Relaxed structures from a DFT study of these cases:
- bis(hexafluoroacetylacetonato)copper adsorbed on methylated amorphous SiO2 (a model of SiOCH), with 2.8 Si-CH3 and 1.4 OH per nm²
- the reaction O-H* + Cu(hfac)2 → O-Cu(hfac)* + Hhfac (Cu(hfac)2 = bis(hexafluoroacetylacetonato)copper) on methylated amorphous SiO2 (a model of SiOCH), with 2.8 Si-CH3 and 1.4 OH per nm²

They can include metastable forms and reference structures, such as a clean host or a free molecule. Learned potentials proposed many of the starting structures, and made any amorphous part.

A slab (C18CuF12H42O116Si58, net moment 1 μB), relaxed in r2SCAN+rVV10 with the first 68 atoms held:
247
Lattice="16.9037 0 0 -0.0083 17.1644 0 0 0 35" pbc="T T F"
H 10.616 1.342 6
H 2.16 9.924 6
H 2.668 0.668 6.221
H 15.612 7.37 6.189
H 7.798 8.538 6.236
H 11.116 9.25 6.221
H 7.156 15.952 6.189
H 16.246 17.12 6.236
O 8.445 7.943 6.618
O 16.893 16.526 6.618
O 2.127 1.013 6.933
O 10.575 9.595 6.933
O 16.772 5.327 7.092
O 8.316 13.909 7.092
H 2.018 3.974 7.212
H 10.465 12.556 7.212
Si 10.798 1.414 7.449
Si 15.903 6.655 7.436
Si 2.342 9.997 7.449
Si 7.447 15.237 7.436
O 12.301 2.023 7.744
Si 9.534 8.569 7.654
O 3.845 10.606 7.744
Si 1.078 17.151 7.654
H 5.013 0.811 7.884
H 13.46 9.394 7.884
Si 1.007 4.649 8.027
Si 9.455 13.231 8.027
O 9.667 2.399 8.086
O 14.518 6.223 8.148
O 2.218 8.501 8.092
O 1.211 10.981 8.086
O 6.062 14.805 8.148
O 10.665 17.083 8.092
O 10.306 7.273 8.21
O 1.85 15.855 8.21
O 16.693 7.598 8.481
O 8.237 16.18 8.481
O 14.925 2.126 8.704
O 6.469 10.708 8.704
O 0.374 0.865 8.784
O 1.732 5.892 8.81
O 8.822 9.447 8.784
O 10.179 14.474 8.81
O 10.386 4.781 8.875
O 1.93 13.363 8.875
Si 13.327 1.973 9
O 0.263 3.551 8.951
Si 1.32 7.47 8.968
Si 4.871 10.555 9
O 8.71 12.133 8.951
Si 9.767 16.052 8.968
Si 16.445 2.143 9.301
Si 9.608 3.452 9.312
Si 10.824 6.255 9.346
Si 7.989 10.725 9.301
Si 1.152 12.034 9.312
Si 2.368 14.837 9.346
O 13.062 0.506 9.647
O 4.606 9.089 9.647
O 8.096 3.811 9.835
O 16.543 12.393 9.835
O 12.956 3.131 10.101
O 4.5 11.713 10.101
O 10.35 2.717 10.562
O 1.894 11.3 10.562
O 10.039 6.651 10.685
O 1.583 15.233 10.685
Si 5.177 0.873 9.33
Si 13.625 9.448 9.331
O 6.312 1.993 9.467
O 14.76 10.57 9.465
O 12.416 6.212 9.661
Si 14.007 6.52 9.672
O 3.959 14.795 9.661
Si 5.547 15.11 9.668
O 14.189 8.086 9.992
O 5.734 16.673 9.989
O 3.827 1.247 10.149
O 12.279 9.831 10.155
O 1.277 7.914 10.516
O 9.728 16.477 10.522
Si 7.001 2.903 10.58
Si 15.452 11.478 10.575
O 14.91 5.767 10.81
O 6.444 14.354 10.811
O 16.474 1.989 10.904
O 8.001 10.578 10.904
Si 13.217 0.108 11.213
Si 4.758 8.679 11.212
O 5.825 3.769 11.287
O 14.276 12.349 11.282
O 2.098 2.513 11.55
O 6.185 8.014 11.48
O 10.531 11.102 11.534
O 14.646 16.621 11.469
O 7.909 1.989 11.58
O 16.357 10.567 11.58
Si 3.279 1.404 11.669
Si 13.146 2.999 11.714
O 3.551 7.747 11.717
Si 11.709 9.989 11.665
Si 4.685 11.576 11.715
O 12.011 16.329 11.719
Si 9.469 2.352 11.917
Si 0.553 2.753 11.942
O 0.137 4.348 11.89
Si 1.015 10.929 11.913
Si 8.989 11.353 11.926
O 8.576 12.946 11.867
O 14.625 3.515 12.048
Si 15.483 4.87 12.042
Si 1.983 8.086 11.953
Si 7.022 13.465 12.038
Si 10.441 16.661 11.954
O 13.101 1.444 12.101
Si 10.061 7.359 12.134
O 4.655 10.022 12.096
O 6.151 12.116 12.079
Si 1.622 15.947 12.128
O 11.197 8.54 12.213
O 2.764 17.112 12.21
O 8.648 8.083 12.338
O 0.211 16.672 12.334
O 10.163 1.01 12.51
O 1.717 9.603 12.516
O 4.452 2.009 12.64
O 12.863 10.622 12.649
O 12.149 3.744 12.743
Si 13.607 12.074 12.737
O 3.671 12.304 12.744
Si 5.174 3.476 12.753
Si 7.121 7.885 12.79
Si 15.586 16.472 12.77
O 9.384 3.648 12.873
O 0.916 12.231 12.864
O 1.409 7.066 13.037
O 9.903 15.626 13.049
O 1.752 14.775 13.239
O 15.325 14.94 13.225
O 10.192 6.199 13.255
O 6.848 6.381 13.301
O 12.586 13.197 13.328
O 0.4 2.163 13.424
O 4.114 4.547 13.357
O 8.829 10.792 13.42
O 15.352 5.473 13.54
O 6.926 14.073 13.541
O 6.466 3.663 13.737
H 0.775 4.756 13.743
O 14.89 12.245 13.743
H 9.203 13.33 13.778
O 15.311 0.448 13.904
O 6.841 9.077 13.874
Si 1.232 13.405 13.934
Si 9.673 4.824 13.959
Si 15.296 13.733 14.296
Si 12.19 3.637 14.409
Si 6.831 5.146 14.356
Si 3.738 12.223 14.408
H 11.514 1.314 14.461
Si 16.202 1.698 14.517
Si 7.719 10.309 14.498
O 1.005 5.064 14.63
Si 1.617 6.579 14.583
Si 10.075 15.152 14.599
H 2.988 9.949 14.714
H 4.745 9.972 14.737
O 9.484 13.626 14.654
O 15.337 3.028 14.805
H 13.22 1.414 14.887
O 10.81 4.293 14.949
Si 14.957 4.616 14.915
Si 4.084 5.069 14.942
O 8.353 5.052 14.88
O 6.889 11.647 14.864
O 2.348 12.873 14.95
O 4.872 13.244 14.919
Si 6.491 13.238 14.912
O 16.806 13.641 14.853
Si 12.564 13.661 14.928
C 12.254 1.899 15.008
O 13.337 4.62 14.958
O 3.203 6.434 14.961
O 11.651 14.998 15.038
C 3.858 10.512 15.058
H 8.275 16.627 15.332
O 5.628 5.458 15.389
H 16.739 8.039 15.423
O 14.116 14.123 15.352
H 9.871 0.148 15.672
C 0.851 7.791 15.731
H 1.437 8.713 15.724
H 12.752 11.381 15.728
C 9.276 16.391 15.695
O 0.071 1.21 15.84
H 2.519 3.349 15.761
O 8.425 9.685 15.813
H 11.065 11.923 15.759
F 2.196 16.029 15.852
C 12.093 12.221 15.966
H 11.972 1.9 16.062
H 4.211 2.909 16.054
C 3.494 3.734 16.058
H 3.838 10.54 16.151
H 16.677 0.438 16.334
H 8.91 10.276 16.391
C 15.514 5.375 16.488
H 15.384 6.457 16.47
C 7.009 14.014 16.489
H 6.766 15.077 16.501
H 16.549 5.143 16.724
H 8.065 13.888 16.709
H 9.2 16.065 16.731
H 0.826 7.427 16.759
F 16.185 10.773 16.923
H 12.205 12.439 17.026
H 3.423 4.098 17.086
C 2.09 15.735 17.154
O 16.651 15.67 17.188
H 14.874 4.98 17.279
H 6.425 13.54 17.282
F 14.279 2.441 17.436
C 0.781 14.972 17.407
F 3.169 15.029 17.511
Cu 14.85 15.093 17.546
O 14.463 16.973 17.582
O 15.387 13.272 17.827
C 0.839 13.64 17.784
F 2.095 16.88 17.844
C 16.58 12.879 17.883
H 1.799 13.16 17.874
F 10.371 14.005 17.916
C 16.699 11.352 18.018
C 13.437 0.318 18.084
F 1.064 10.942 18.144
O 13.061 14.622 18.08
C 13.566 1.823 18.374
C 12.175 15.446 18.431
F 12.375 2.429 18.471
C 12.26 16.833 18.473
H 11.438 0.245 18.849
C 10.879 14.767 18.9
F 16.015 10.916 19.08
F 9.935 15.646 19.261
F 14.201 1.976 19.549
F 11.128 13.972 19.945

A slab (C18CuF12H42O116Si58, net moment 1 μB), relaxed in r2SCAN+rVV10 with the first 68 atoms held:
247
Lattice="16.9037 0 0 -0.0083 17.1644 0 0 0 35" pbc="T T F"
H 10.616 1.342 6
H 2.16 9.924 6
H 2.668 0.668 6.221
H 15.612 7.37 6.189
H 7.798 8.538 6.236
H 11.116 9.25 6.221
H 7.156 15.952 6.189
H 16.246 17.12 6.236
O 8.445 7.943 6.618
O 16.893 16.526 6.618
O 2.127 1.013 6.933
O 10.575 9.595 6.933
O 16.772 5.327 7.092
O 8.316 13.909 7.092
H 2.018 3.974 7.212
H 10.465 12.556 7.212
Si 10.798 1.414 7.449
Si 15.903 6.655 7.436
Si 2.342 9.997 7.449
Si 7.447 15.237 7.436
O 12.301 2.023 7.744
Si 9.534 8.569 7.654
O 3.845 10.606 7.744
Si 1.078 17.151 7.654
H 5.013 0.811 7.884
H 13.46 9.394 7.884
Si 1.007 4.649 8.027
Si 9.455 13.231 8.027
O 9.667 2.399 8.086
O 14.518 6.223 8.148
O 2.218 8.501 8.092
O 1.211 10.981 8.086
O 6.062 14.805 8.148
O 10.665 17.083 8.092
O 10.306 7.273 8.21
O 1.85 15.855 8.21
O 16.693 7.598 8.481
O 8.237 16.18 8.481
O 14.925 2.126 8.704
O 6.469 10.708 8.704
O 0.374 0.865 8.784
O 1.732 5.892 8.81
O 8.822 9.447 8.784
O 10.179 14.474 8.81
O 10.386 4.781 8.875
O 1.93 13.363 8.875
Si 13.327 1.973 9
O 0.263 3.551 8.951
Si 1.32 7.47 8.968
Si 4.871 10.555 9
O 8.71 12.133 8.951
Si 9.767 16.052 8.968
Si 16.445 2.143 9.301
Si 9.608 3.452 9.312
Si 10.824 6.255 9.346
Si 7.989 10.725 9.301
Si 1.152 12.034 9.312
Si 2.368 14.837 9.346
O 13.062 0.506 9.647
O 4.606 9.089 9.647
O 8.096 3.811 9.835
O 16.543 12.393 9.835
O 12.956 3.131 10.101
O 4.5 11.713 10.101
O 10.35 2.717 10.562
O 1.894 11.3 10.562
O 10.039 6.651 10.685
O 1.583 15.233 10.685
Si 5.178 0.865 9.33
Si 13.624 9.455 9.332
O 6.316 1.984 9.466
O 14.762 10.572 9.471
O 12.415 6.21 9.662
Si 14.005 6.524 9.67
O 3.96 14.795 9.662
Si 5.551 15.102 9.672
O 14.186 8.089 9.991
O 5.735 16.668 9.992
O 3.828 1.243 10.148
O 12.277 9.836 10.153
O 1.274 7.916 10.516
O 9.721 16.5 10.514
Si 7.003 2.897 10.575
Si 15.45 11.483 10.583
O 14.907 5.768 10.81
O 6.457 14.35 10.809
O 16.47 1.99 10.903
O 8.009 10.568 10.904
Si 13.205 0.1 11.212
Si 4.756 8.685 11.214
O 5.826 3.763 11.283
O 14.273 12.344 11.297
O 2.1 2.518 11.546
O 6.176 7.999 11.482
O 14.624 16.595 11.472
O 7.911 1.994 11.585
O 16.36 10.577 11.587
O 10.535 11.085 11.563
Si 3.274 1.401 11.664
Si 13.147 2.996 11.715
O 3.547 7.756 11.719
Si 11.723 9.984 11.672
Si 4.688 11.584 11.714
O 11.992 16.331 11.72
Si 9.472 2.352 11.917
Si 0.553 2.756 11.932
O 0.138 4.351 11.878
Si 1.015 10.949 11.921
Si 8.988 11.328 11.949
O 8.584 12.925 11.884
Si 15.485 4.873 12.036
Si 1.98 8.103 11.951
Si 7.032 13.458 12.042
Si 10.423 16.67 11.953
O 13.105 1.441 12.098
O 14.622 3.519 12.059
Si 10.066 7.368 12.126
O 4.659 10.027 12.095
O 6.161 12.11 12.063
Si 1.605 15.948 12.127
O 11.213 8.525 12.202
O 2.743 17.12 12.213
O 8.653 8.09 12.322
O 0.188 16.668 12.316
O 10.17 1.023 12.517
O 1.716 9.616 12.517
O 4.45 2.001 12.639
Si 5.18 3.461 12.745
O 12.892 10.586 12.651
O 3.679 12.33 12.731
O 12.151 3.739 12.752
Si 7.129 7.878 12.778
Si 13.619 12.05 12.761
Si 15.568 16.45 12.769
O 9.387 3.654 12.874
O 0.919 12.253 12.869
O 1.409 7.083 13.04
O 9.843 15.647 13.031
O 10.187 6.212 13.26
O 6.902 6.353 13.274
O 1.725 14.804 13.265
O 15.31 14.935 13.26
O 0.39 2.169 13.415
O 4.128 4.539 13.351
O 8.819 10.75 13.435
O 12.564 13.13 13.36
O 15.373 5.471 13.54
O 6.923 14.067 13.54
O 6.478 3.647 13.729
H 0.795 4.769 13.716
H 9.231 13.325 13.747
O 14.909 12.235 13.751
O 15.312 0.448 13.89
Si 9.691 4.827 13.947
O 6.846 9.038 13.885
Si 1.212 13.422 13.958
Si 6.846 5.129 14.33
Si 15.277 13.725 14.343
Si 12.207 3.637 14.417
Si 3.734 12.255 14.399
Si 16.187 1.699 14.5
Si 7.705 10.29 14.525
H 11.433 1.362 14.648
O 1.058 5.053 14.602
Si 1.64 6.583 14.574
O 9.475 13.635 14.629
Si 10.06 15.161 14.575
H 2.94 10 14.689
H 4.697 9.987 14.674
H 13.188 1.383 14.751
O 15.343 3.028 14.832
F 12.731 7.627 14.777
O 6.854 11.625 14.825
Si 14.973 4.62 14.911
O 8.367 5.034 14.9
Si 4.094 5.072 14.926
O 3.23 6.445 14.946
O 2.353 12.907 14.947
Si 6.496 13.22 14.91
O 4.876 13.261 14.918
Si 12.533 13.674 14.937
O 16.796 13.653 14.885
O 11.651 15.038 14.943
C 12.286 1.916 15.042
O 10.828 4.32 14.953
O 13.353 4.631 14.958
C 3.829 10.538 15.022
F 11.145 9.046 15.188
O 5.647 5.459 15.363
O 14.08 14.073 15.371
H 8.245 16.564 15.427
H 16.753 7.999 15.47
H 9.835 0.138 15.686
C 12.01 8.206 15.748
H 1.449 8.698 15.733
C 9.275 16.36 15.722
H 2.554 3.343 15.756
C 0.877 7.767 15.751
H 10.999 11.937 15.774
O 0.002 1.226 15.87
O 8.38 9.826 15.912
H 0.145 0.292 16.021
H 12.218 1.929 16.132
H 4.247 2.943 16.104
C 3.514 3.753 16.068
H 8.554 8.894 16.074
H 3.835 10.553 16.114
H 12.697 11.553 16.113
C 11.957 12.356 16.08
O 10.05 7.046 16.424
F 5.452 8.489 16.446
C 15.569 5.359 16.477
H 15.362 6.429 16.526
F 12.86 8.919 16.51
C 7.044 13.947 16.5
H 16.632 5.2 16.627
C 11.298 7.128 16.588
H 6.822 15.013 16.553
H 8.099 13.786 16.698
H 0.888 7.396 16.776
H 9.281 16.016 16.756
H 3.405 4.14 17.084
H 11.856 12.749 17.094
O 7.517 6.993 17.217
H 15.034 4.869 17.291
Cu 8.956 5.726 17.301
H 6.463 13.452 17.282
C 12.104 6.349 17.409
H 13.154 6.583 17.488
C 5.5 8.059 17.705
C 6.41 6.829 17.799
O 7.836 4.334 17.982
F 6.033 2.277 18.144
F 13.067 3.377 18.102
O 10.432 4.779 18.051
C 11.605 5.229 18.067
F 4.246 7.806 18.109
C 6.686 4.522 18.457
C 5.949 5.701 18.467
F 5.985 9.049 18.47
C 12.583 4.366 18.88
H 4.97 5.715 18.916
C 6.076 3.248 19.064
F 13.628 5.078 19.327
F 4.83 3.444 19.519
F 11.982 3.809 19.927
F 6.826 2.82 20.086

A slab (C18CuF12H42O116Si58, net moment 1 μB), relaxed in r2SCAN+rVV10 with the first 68 atoms held:
247
Lattice="16.9037 0 0 -0.0083 17.1644 0 0 0 35" pbc="T T F"
H 10.616 1.342 6
H 2.16 9.924 6
H 2.668 0.668 6.221
H 15.612 7.37 6.189
H 7.798 8.538 6.236
H 11.116 9.25 6.221
H 7.156 15.952 6.189
H 16.246 17.12 6.236
O 8.445 7.943 6.618
O 16.893 16.526 6.618
O 2.127 1.013 6.933
O 10.575 9.595 6.933
O 16.772 5.327 7.092
O 8.316 13.909 7.092
H 2.018 3.974 7.212
H 10.465 12.556 7.212
Si 10.798 1.414 7.449
Si 15.903 6.655 7.436
Si 2.342 9.997 7.449
Si 7.447 15.237 7.436
O 12.301 2.023 7.744
Si 9.534 8.569 7.654
O 3.845 10.606 7.744
Si 1.078 17.151 7.654
H 5.013 0.811 7.884
H 13.46 9.394 7.884
Si 1.007 4.649 8.027
Si 9.455 13.231 8.027
O 9.667 2.399 8.086
O 14.518 6.223 8.148
O 2.218 8.501 8.092
O 1.211 10.981 8.086
O 6.062 14.805 8.148
O 10.665 17.083 8.092
O 10.306 7.273 8.21
O 1.85 15.855 8.21
O 16.693 7.598 8.481
O 8.237 16.18 8.481
O 14.925 2.126 8.704
O 6.469 10.708 8.704
O 0.374 0.865 8.784
O 1.732 5.892 8.81
O 8.822 9.447 8.784
O 10.179 14.474 8.81
O 10.386 4.781 8.875
O 1.93 13.363 8.875
Si 13.327 1.973 9
O 0.263 3.551 8.951
Si 1.32 7.47 8.968
Si 4.871 10.555 9
O 8.71 12.133 8.951
Si 9.767 16.052 8.968
Si 16.445 2.143 9.301
Si 9.608 3.452 9.312
Si 10.824 6.255 9.346
Si 7.989 10.725 9.301
Si 1.152 12.034 9.312
Si 2.368 14.837 9.346
O 13.062 0.506 9.647
O 4.606 9.089 9.647
O 8.096 3.811 9.835
O 16.543 12.393 9.835
O 12.956 3.131 10.101
O 4.5 11.713 10.101
O 10.35 2.717 10.562
O 1.894 11.3 10.562
O 10.039 6.651 10.685
O 1.583 15.233 10.685
Si 5.178 0.865 9.33
Si 13.623 9.455 9.332
O 6.315 1.985 9.467
O 14.762 10.572 9.471
O 12.415 6.209 9.662
Si 14.004 6.525 9.67
O 3.96 14.794 9.662
Si 5.551 15.102 9.672
O 14.185 8.089 9.991
O 5.734 16.668 9.992
O 3.828 1.244 10.148
O 12.276 9.838 10.153
O 1.275 7.916 10.516
O 9.722 16.5 10.515
Si 7.004 2.897 10.576
Si 15.45 11.483 10.584
O 14.908 5.769 10.809
O 6.458 14.35 10.809
O 16.47 1.99 10.903
O 8.009 10.568 10.904
Si 13.206 0.1 11.212
Si 4.757 8.685 11.214
O 5.827 3.762 11.284
O 14.273 12.344 11.297
O 2.099 2.518 11.547
O 6.177 7.999 11.482
O 14.626 16.597 11.474
O 7.911 1.993 11.584
O 16.36 10.576 11.587
O 10.535 11.085 11.565
Si 3.274 1.401 11.664
Si 13.146 2.996 11.715
O 3.549 7.755 11.719
Si 11.723 9.984 11.672
Si 4.688 11.584 11.714
O 11.993 16.331 11.72
Si 9.472 2.352 11.917
Si 0.552 2.756 11.933
O 0.137 4.351 11.88
Si 1.015 10.947 11.921
O 8.584 12.924 11.887
Si 15.485 4.875 12.036
Si 1.982 8.101 11.95
Si 8.988 11.326 11.95
Si 7.032 13.458 12.042
Si 10.424 16.671 11.953
O 13.107 1.442 12.098
O 14.621 3.522 12.058
Si 10.067 7.368 12.126
O 4.659 10.027 12.096
O 6.161 12.11 12.061
Si 1.605 15.947 12.127
O 11.213 8.525 12.2
O 2.744 17.119 12.212
O 8.653 8.088 12.324
O 0.189 16.669 12.318
O 10.171 1.024 12.517
O 1.716 9.615 12.516
O 4.449 2.001 12.64
Si 5.179 3.461 12.746
O 12.893 10.586 12.651
O 3.68 12.331 12.731
O 12.149 3.737 12.752
Si 7.129 7.876 12.778
Si 13.619 12.05 12.761
Si 15.57 16.452 12.772
O 9.385 3.654 12.873
O 0.92 12.25 12.87
O 1.412 7.078 13.037
O 9.844 15.649 13.032
O 10.189 6.21 13.259
O 6.901 6.35 13.272
O 1.725 14.802 13.264
O 15.311 14.937 13.263
O 0.39 2.169 13.416
O 4.128 4.541 13.351
O 8.818 10.747 13.436
O 12.564 13.129 13.36
O 15.37 5.477 13.538
O 6.922 14.067 13.54
O 6.477 3.646 13.731
H 0.793 4.769 13.716
O 14.909 12.236 13.75
H 9.233 13.325 13.742
O 15.314 0.45 13.893
Si 9.69 4.827 13.946
O 6.845 9.033 13.888
Si 1.212 13.421 13.958
Si 6.845 5.129 14.33
Si 15.277 13.725 14.343
Si 12.206 3.638 14.418
Si 3.734 12.255 14.399
Si 16.185 1.705 14.502
Si 7.704 10.287 14.526
O 1.055 5.053 14.602
Si 1.638 6.582 14.573
O 9.476 13.634 14.625
Si 10.061 15.16 14.575
H 11.433 1.363 14.662
H 13.189 1.383 14.744
H 2.938 10 14.676
H 4.696 9.986 14.68
O 15.338 3.034 14.826
F 12.73 7.63 14.76
O 6.851 11.622 14.82
Si 14.969 4.626 14.909
O 8.367 5.036 14.9
Si 4.093 5.071 14.927
O 2.353 12.907 14.947
Si 6.496 13.218 14.909
O 4.876 13.26 14.92
Si 12.533 13.673 14.938
O 16.796 13.651 14.885
O 11.651 15.037 14.944
C 12.291 1.918 15.045
O 10.825 4.318 14.953
O 13.349 4.637 14.957
O 3.227 6.443 14.952
C 3.824 10.536 15.019
F 11.154 9.057 15.181
O 5.647 5.46 15.364
H 16.75 8.007 15.445
O 14.081 14.072 15.371
H 8.247 16.562 15.433
H 9.838 0.131 15.701
C 0.87 7.774 15.738
C 12.016 8.212 15.735
H 1.444 8.703 15.719
C 9.276 16.354 15.727
H 2.553 3.342 15.753
H 10.996 11.941 15.782
O 16.896 1.246 15.879
O 8.379 9.826 15.912
H 0.168 0.316 16.025
H 12.235 1.932 16.135
H 4.247 2.936 16.093
C 3.515 3.748 16.064
H 8.517 8.891 16.093
H 3.817 10.55 16.111
H 12.695 11.549 16.109
C 11.958 12.356 16.081
O 10.055 7.051 16.407
C 15.566 5.362 16.476
H 15.357 6.431 16.529
F 5.457 8.537 16.484
F 12.873 8.918 16.495
C 7.049 13.938 16.501
H 16.629 5.202 16.625
C 11.302 7.137 16.578
H 6.837 15.005 16.556
H 8.103 13.767 16.699
H 0.87 7.411 16.766
H 9.28 15.999 16.758
H 3.41 4.128 17.083
H 11.865 12.747 17.097
O 7.525 7.017 17.215
H 15.031 4.868 17.288
Cu 8.957 5.736 17.283
H 6.464 13.446 17.282
C 12.105 6.363 17.407
H 13.153 6.599 17.49
C 5.526 8.1 17.74
C 6.422 6.858 17.808
O 7.83 4.348 17.962
F 6.027 2.298 18.132
F 13.049 3.383 18.128
O 10.431 4.795 18.052
C 11.603 5.247 18.069
F 4.278 7.861 18.17
C 6.685 4.542 18.444
C 5.956 5.727 18.467
F 6.041 9.078 18.499
C 12.578 4.388 18.892
H 4.98 5.744 18.923
C 6.07 3.271 19.051
F 13.632 5.098 19.323
F 4.823 3.47 19.502
F 11.976 3.855 19.95
F 6.816 2.843 20.076

A slab (C18CuF12H42O116Si58, net moment 1 μB), relaxed in r2SCAN+rVV10 with the first 68 atoms held:
247
Lattice="16.9037 0 0 -0.0083 17.1644 0 0 0 35" pbc="T T F"
H 10.616 1.342 6
H 2.16 9.924 6
H 2.668 0.668 6.221
H 15.612 7.37 6.189
H 7.798 8.538 6.236
H 11.116 9.25 6.221
H 7.156 15.952 6.189
H 16.246 17.12 6.236
O 8.445 7.943 6.618
O 16.893 16.526 6.618
O 2.127 1.013 6.933
O 10.575 9.595 6.933
O 16.772 5.327 7.092
O 8.316 13.909 7.092
H 2.018 3.974 7.212
H 10.465 12.556 7.212
Si 10.798 1.414 7.449
Si 15.903 6.655 7.436
Si 2.342 9.997 7.449
Si 7.447 15.237 7.436
O 12.301 2.023 7.744
Si 9.534 8.569 7.654
O 3.845 10.606 7.744
Si 1.078 17.151 7.654
H 5.013 0.811 7.884
H 13.46 9.394 7.884
Si 1.007 4.649 8.027
Si 9.455 13.231 8.027
O 9.667 2.399 8.086
O 14.518 6.223 8.148
O 2.218 8.501 8.092
O 1.211 10.981 8.086
O 6.062 14.805 8.148
O 10.665 17.083 8.092
O 10.306 7.273 8.21
O 1.85 15.855 8.21
O 16.693 7.598 8.481
O 8.237 16.18 8.481
O 14.925 2.126 8.704
O 6.469 10.708 8.704
O 0.374 0.865 8.784
O 1.732 5.892 8.81
O 8.822 9.447 8.784
O 10.179 14.474 8.81
O 10.386 4.781 8.875
O 1.93 13.363 8.875
Si 13.327 1.973 9
O 0.263 3.551 8.951
Si 1.32 7.47 8.968
Si 4.871 10.555 9
O 8.71 12.133 8.951
Si 9.767 16.052 8.968
Si 16.445 2.143 9.301
Si 9.608 3.452 9.312
Si 10.824 6.255 9.346
Si 7.989 10.725 9.301
Si 1.152 12.034 9.312
Si 2.368 14.837 9.346
O 13.062 0.506 9.647
O 4.606 9.089 9.647
O 8.096 3.811 9.835
O 16.543 12.393 9.835
O 12.956 3.131 10.101
O 4.5 11.713 10.101
O 10.35 2.717 10.562
O 1.894 11.3 10.562
O 10.039 6.651 10.685
O 1.583 15.233 10.685
Si 5.177 0.871 9.328
Si 13.629 9.446 9.332
O 6.316 1.989 9.462
O 14.755 10.575 9.476
O 12.414 6.215 9.661
Si 14.005 6.521 9.672
O 3.96 14.795 9.661
Si 5.548 15.111 9.666
O 14.201 8.084 9.989
O 5.734 16.673 9.99
O 3.826 1.246 10.141
O 12.276 9.805 10.154
O 1.28 7.915 10.517
O 9.717 16.491 10.516
Si 6.999 2.902 10.575
Si 15.45 11.485 10.585
O 14.89 5.757 10.817
O 6.459 14.358 10.796
O 16.47 1.993 10.903
O 8.02 10.575 10.905
Si 13.208 0.096 11.212
Si 4.761 8.691 11.218
O 5.819 3.77 11.272
O 14.273 12.348 11.299
O 2.103 2.532 11.524
O 6.189 8.029 11.511
O 10.556 11.095 11.536
O 14.629 16.602 11.486
O 7.906 1.994 11.583
O 16.36 10.576 11.586
Si 3.272 1.409 11.657
Si 13.14 2.99 11.711
O 3.554 7.759 11.722
Si 11.728 9.975 11.671
Si 4.695 11.589 11.714
O 11.995 16.323 11.712
Si 9.468 2.348 11.914
Si 0.559 2.772 11.918
O 0.128 4.36 11.867
Si 1.016 10.944 11.921
Si 9.013 11.359 11.915
O 8.594 12.95 11.854
Si 10.427 16.663 11.948
Si 15.472 4.866 12.045
Si 1.984 8.097 11.953
Si 7.038 13.471 12.023
O 13.091 1.437 12.096
O 14.612 3.507 12.073
Si 10.067 7.352 12.138
O 4.661 10.035 12.099
O 6.17 12.12 12.055
Si 1.606 15.948 12.13
O 11.203 8.527 12.223
O 2.739 17.126 12.203
O 0.188 16.664 12.33
O 8.655 8.072 12.361
O 10.162 1.013 12.509
O 1.718 9.612 12.518
O 4.447 2.01 12.629
O 12.897 10.583 12.645
Si 5.171 3.476 12.739
O 12.122 3.728 12.729
O 3.688 12.33 12.736
Si 7.126 7.903 12.821
Si 13.622 12.049 12.763
Si 15.569 16.468 12.791
O 9.39 3.637 12.886
O 0.923 12.248 12.868
O 1.416 7.071 13.038
O 9.856 15.639 13.033
O 4.114 4.545 13.347
O 10.201 6.187 13.265
O 1.738 14.793 13.258
O 15.294 14.959 13.293
O 0.415 2.195 13.405
O 6.843 6.406 13.351
O 8.856 10.809 13.414
O 12.56 13.117 13.374
O 15.359 5.454 13.548
O 6.929 14.093 13.517
O 6.473 3.668 13.712
H 0.76 4.77 13.749
O 14.912 12.243 13.749
H 9.245 13.317 13.767
O 15.31 0.487 13.889
O 6.878 9.102 13.908
Si 9.673 4.813 13.963
Si 1.217 13.418 13.956
H 11.481 1.281 14.436
Si 12.187 3.595 14.385
Si 6.821 5.137 14.363
Si 3.744 12.26 14.402
Si 15.28 13.729 14.352
Si 16.236 1.708 14.497
Si 7.738 10.374 14.489
O 0.999 5.074 14.634
Si 1.621 6.587 14.583
O 9.465 13.645 14.648
Si 10.072 15.163 14.578
H 3.005 9.987 14.706
H 4.763 10.008 14.736
H 13.2 1.37 14.798
O 6.834 11.669 14.806
O 15.376 3.017 14.882
O 13.347 4.553 14.927
Si 14.966 4.607 14.93
Si 4.068 5.045 14.938
O 8.352 5.036 14.889
F 13.213 7.438 14.89
O 2.352 12.885 14.947
O 4.866 13.301 14.906
Si 6.484 13.27 14.889
O 16.801 13.647 14.882
Si 12.538 13.662 14.95
C 12.24 1.854 14.967
O 10.818 4.284 14.968
O 3.205 6.422 14.963
O 11.659 15.03 14.952
C 3.875 10.548 15.052
O 5.615 5.406 15.403
H 16.755 8.059 15.418
F 11.944 9.103 15.43
O 14.083 14.056 15.39
H 8.284 16.614 15.427
H 9.894 0.132 15.711
O 0.206 1.159 15.743
H 2.483 3.326 15.706
C 0.866 7.806 15.729
H 1.459 8.722 15.718
C 9.304 16.371 15.727
O 8.571 9.959 15.819
H 11.007 11.915 15.775
C 12.579 8.026 15.909
H 12.008 1.813 16.032
H 4.166 2.876 16.032
C 3.452 3.703 16.03
H 3.844 10.583 16.144
C 11.949 12.355 16.1
H 9.916 8.286 16.188
H 12.7 11.565 16.172
F 7.374 7.427 16.349
H 15.407 6.504 16.401
H 16.648 0.743 16.472
C 15.494 5.422 16.48
C 7.029 13.993 16.483
H 6.828 15.064 16.529
C 11.616 7.042 16.598
C 10.264 7.362 16.627
H 8.085 9.844 16.639
H 8.079 13.816 16.696
H 16.514 5.164 16.753
H 0.836 7.443 16.757
F 13.507 8.449 16.783
H 9.289 16.006 16.753
H 3.359 4.056 17.059
O 12.19 6.039 17.103
H 11.811 12.767 17.102
H 14.814 5.094 17.267
C 9.367 6.553 17.319
H 6.425 13.516 17.259
F 14.652 0.993 17.414
C 7.941 7.1 17.521
Cu 11.23 4.497 17.703
O 12.908 3.565 17.924
O 9.578 5.437 17.851
F 7.158 6.242 18.149
F 15.372 2.815 18.344
O 10.211 2.969 18.255
F 7.992 8.24 18.257
F 8.535 0.92 18.415
C 14.463 1.856 18.443
C 13.025 2.4 18.385
C 10.681 1.887 18.687
C 12.021 1.524 18.788
H 12.287 0.55 19.167
C 9.61 0.91 19.198
F 10.06 16.815 19.269
F 14.685 1.173 19.574
F 9.233 1.278 20.433
